Si2GeO6 (Cm, monoclinic)
functional: GGA-PBEsol
polycrystalline shear modulus in the Voigt-Reuss-Hill approximation: 125.7 GPa
aggregate Young's modulus Y (VRH): 317.0 GPa
ΔE_mix vs. C2/m GeO2 and C2/m SiO2: 20.48 meV atom⁻¹
Poisson's ratio (Voigt–Reuss–Hill average): 0.261
longitudinal sound velocity v_l (polycrystalline): 9.095 km/s
aggregate shear-wave velocity V_S: 5.174 km/s

MgHf2In3 (Cmmm, orthorhombic)
functional: PET-OMAD-S (machine-learned potential)
polycrystalline shear modulus in the Voigt-Reuss-Hill approximation: 45.64 GPa
aggregate Young's modulus Y (VRH): 115.9 GPa
Poisson's ratio (Voigt–Reuss–Hill average): 0.270
longitudinal sound velocity v_l (polycrystalline): 3.882 km/s
aggregate shear-wave velocity V_S: 2.180 km/s
Debye characteristic temperature from elastic data: 262.1 K

LaAuPH (P3m1, trigonal)
functional: r²SCAN
polycrystalline shear modulus in the Voigt-Reuss-Hill approximation: 49.96 GPa
aggregate Young's modulus Y (VRH): 125.8 GPa
elastic stiffness coefficient c11: 190.5 GPa
elastic stiffness coefficient c12: 66.73 GPa
elastic stiffness coefficient c13: 48.65 GPa
elastic stiffness coefficient c33: 109.5 GPa

MnFeCo4Ni4 (Pmm2)
functional: SevenNet-0 (machine-learned potential)
polycrystalline shear modulus in the Voigt-Reuss-Hill approximation: 64.35 GPa
aggregate Young's modulus Y (VRH): 168.9 GPa
largest normal-mode wavenumber at the simulation cell's Brillouin-zone center: 280.4 cm⁻¹
ΔE_mix vs. Pmmm MnFe5Ni4 and Pmmm MnCo5Ni4: 24.27 meV atom⁻¹
Poisson's ratio (Voigt–Reuss–Hill average): 0.312
longitudinal sound velocity v_l (polycrystalline): 5.124 km/s

Ba4SiGeO8 (Pm, monoclinic)
functional: MACE-MPA-0 (machine-learned potential)
polycrystalline shear modulus in the Voigt-Reuss-Hill approximation: 13.74 GPa
aggregate Young's modulus Y (VRH): 36.03 GPa
largest normal-mode wavenumber at the simulation cell's Brillouin-zone center: 844.0 cm⁻¹
ΔE_mix vs. P21/m Ba2SiO4 and P21/m Ba2GeO4: 2.865 meV atom⁻¹
Poisson's ratio (Voigt–Reuss–Hill average): 0.311
longitudinal sound velocity v_l (polycrystalline): 3.218 km/s

zircon-type scandium vanadate (I41/amd, tetragonal)
functional: PET-MAD-S 1.6 (machine-learned potential)
polycrystalline shear modulus in the Voigt-Reuss-Hill approximation: 51.80 GPa
aggregate Young's modulus Y (VRH): 139.8 GPa
elastic stiffness coefficient c11: 260.9 GPa
elastic stiffness coefficient c12: 80.68 GPa
elastic stiffness coefficient c13: 100.3 GPa
elastic stiffness coefficient c33: 313.4 GPa

LuTaO4 (C2/m)
functional: MACE-MPA-0 (machine-learned potential)
polycrystalline shear modulus in the Voigt-Reuss-Hill approximation: 49.21 GPa
aggregate Young's modulus Y (VRH): 133.3 GPa
Poisson's ratio (Voigt–Reuss–Hill average): 0.354
longitudinal sound velocity v_l (polycrystalline): 5.302 km/s
aggregate shear-wave velocity V_S: 2.520 km/s
Debye characteristic temperature from elastic data: 342.2 K

ordered ZnS0.1Te0.9 (Cm, monoclinic)
functional: MACE-MPA-0 (machine-learned potential)
polycrystalline shear modulus in the Voigt-Reuss-Hill approximation: 20.95 GPa
aggregate Young's modulus Y (VRH): 54.63 GPa
Poisson's ratio (Voigt–Reuss–Hill average): 0.304

HfZrS2Te2 (P2/m)
functional: rVV10
polycrystalline shear modulus in the Voigt-Reuss-Hill approximation: 18.84 GPa
aggregate Young's modulus Y (VRH): 47.31 GPa
Poisson's ratio (Voigt–Reuss–Hill average): 0.256

BaSr3Rh2H10 (Pmm2, orthorhombic)
functional: PET-OMat-S (machine-learned potential)
polycrystalline shear modulus in the Voigt-Reuss-Hill approximation: 21.16 GPa
aggregate Young's modulus Y (VRH): 53.53 GPa
largest normal-mode wavenumber at the simulation cell's Brillouin-zone center: 1753 cm⁻¹
ΔE_mix vs. I4mm Sr2RhH5 and I4mm Ba2RhH5: 7.909 meV atom⁻¹
Poisson's ratio (Voigt–Reuss–Hill average): 0.265
longitudinal sound velocity v_l (polycrystalline): 3.887 km/s

Cu2B2S2TeSe (C2, monoclinic)
functional: GGA-PBEsol
polycrystalline shear modulus in the Voigt-Reuss-Hill approximation: 50.25 GPa
aggregate Young's modulus Y (VRH): 129.7 GPa
largest normal-mode wavenumber at the simulation cell's Brillouin-zone center: 623.0 cm⁻¹
ΔE_mix vs. I212121 CuBSSe and I212121 CuBSTe: 8.376 meV atom⁻¹
Poisson's ratio (Voigt–Reuss–Hill average): 0.290
longitudinal sound velocity v_l (polycrystalline): 5.601 km/s

Sc2Pd2Sn (R-3m, rhombohedral)
functional: MACE-MPA-0 (machine-learned potential)
polycrystalline shear modulus in the Voigt-Reuss-Hill approximation: 21.58 GPa
aggregate Young's modulus Y (VRH): 59.96 GPa
elastic stiffness coefficient c11: 149.5 GPa
elastic stiffness coefficient c12: 76.44 GPa
elastic stiffness coefficient c13: 48.99 GPa
elastic stiffness coefficient c33: 165.4 GPa